DFT results

Within TM, BaO$_3$Ta (Pm-3m) is found to have a density of states within about 0.2 eV of the Fermi energy of 0.240 states/eV per atom.
Cu$_2$Sb$_4$Sr$_3$Zn$_2$ (P-3m1) was studied in MACE-MPA-0 (machine-learned potential) (remark: without LO-TO splitting), where its maximum zone-center phonon frequency (no LO-TO splitting) equals 165 cm^-1.
CS$_2$ (P4$_2$/mnm) (external pressure of 2 GPa) was studied in HSE06+D3, where its cell parameter a equals 4.948 Å, its c-axis lattice parameter equals 5.740 Å, its mass density equals 1.799 g/cm3, its mean nearest-neighbor separation equals 1.538 Å, its minimum distance from C to its nearest neighbors equals 1.538 Å and its maximum distance from C to its first-shell neighbors equals 1.538 Å. When CS2 (phase not stated) at ambient pressure is measured, the density is 1.5539 g/cm³ (157.5 K).
GeHg$_2$Te$_4$ (I-42m) was studied in r2SCAN, where its CBM effective mass equals 0.09 mₑ.
Within LDA, Ag$_2$SSe$_3$SiZn (Cm) (at the lattice parameters of Ag$_2$CdSiSSe$_3$) (remark: doubtful: the gap is so narrow that the bands may be inverted) is found to have a hole effective mass (harmonic mean over directions) of 0.761 mₑ.
Within CHGNet 0.3.0 (machine-learned potential), F$_6$KMnV (P312) is found to have a lowest optical phonon frequency at Γ (imaginary shown as negative) of 78.64 cm^-1.
As$_6$In$_7$N (R3m) (-0.8% equibiaxial strain in (0001)) was studied in MACE-MPA-0 (machine-learned potential), where its strain energy equals 1.198 meV/atom and its mean in-plane stress (negative in compression) equals -0.878 GPa.
Ta2Ti2Cu3 (P3m1) was studied in EAM (force field), where its volume per atom equals 15.2 Å³/atom.
Within HISS, C$_4$H$_6$N$_4$O$_3$S$_2$ (P-1) is found to have a calculated electronic band gap of 5.02 eV.
TiSiGe (Fdd2) was studied in optB88-vdW, where its density of states within about 0.2 eV of the Fermi energy equals 0.376 states/eV per atom.
Within LDA, Co$_4$MoPt (F-43m) is found to have a lowest optical phonon frequency at Γ (imaginary shown as negative) of 70.08 cm^-1.
Ga2Al3BAs6 (Cm) (-1.2% biaxial strain in the (010) plane) was studied in HSE06, where its calculated minimum direct band gap equals 1.275 eV.
CGe (P6$_3$/mmc) (-3.6% [0001] uniaxial strain) was studied in r2SCAN+rVV10 (remark: doubtful: two programs disagree under rev-vdW-DF2), where its c-axis lattice parameter equals 6.947 Å.
MgCdSi2As4 (Ama2) was studied in PET-MAD-S 1.6 (machine-learned potential), where its speed of sound (shear waves, polycrystal) equals 2.520 km/s and its Debye temperature from elastic wave velocities equals 289.6 K.
scheelite-type O$_4$ScV was studied in r2SCAN (remark: doubtful), where its hole effective mass (harmonic mean over directions) equals 1.837 mₑ.
AgAuGe$_4$La$_4$ (Cm) was studied in PBEsol, where its avg. 1NN shell distance (Ge site) equals 2.598 Å.